2H-CSi, ε<sub>biax</sub> = +3% in the (0001) plane by PBEsol on HSE06 bands + SOC (remark: doubtful) → electron mobility μ<sub>n</sub> (avg. in strained plane, T = 300 K) 769.7 cm2/V·s, directionally averaged hole mobility at 300 K 480.4 cm2/V·s, μ<sub>p</sub> (∥ strained plane, avg., 300 K) 217.7 cm2/V·s; vs experimental value: CSi (4H, P63mc): electron mobility = 1000 cm²/(V s) (298 K, undoped); unstrained CSi (phase not stated): hole mobility = 40 cm²/(V s) (300 K, drift mobility, highest value obtained)